Simulation summary

Kr in R-3m, #166 was studied in rVV10, where its ΔE vs. HCP equals 0.00 meV per atom.